DFT results

crystal	case	theory	magnetic moment per atom [μ_B/atom]
chromium ditelluride (CrTe2)	2D sheet, uniaxially strained in-plane by +1%, normal to a shortest lattice vector	GGA-PBEsol	0.8